DFT results

[transition-state theory on ωB97M-V//r2SCAN+rVV10] OH-terminated amorphous HfO2 (6.7 OH nm⁻²), reaction C6H6N* + H2O → aniline + OH* at a full inhibitor layer of aniline (bound by aniline + OH* → C6H6N* + H2O; 4.2 per nm²), lateral cell area 1.19 nm², under 10 Pa of gas (remark: r2SCAN+rVV10 missed its lab check on layers' densities and losses; a higher saddle may lie on the way; one patch of a glass that a learned potential made): Arrhenius activation energy of the reaction from the adsorbed state at 250 °C = 0.75 eV, decadic logarithm of the rate coefficient in s⁻¹ for reaction out of the adsorbed state at 250 °C = 5.2, log10 of the reverse rate constant in s⁻¹ at 250 °C = 8.6, log10 of the reaction probability at 250 °C = -2.3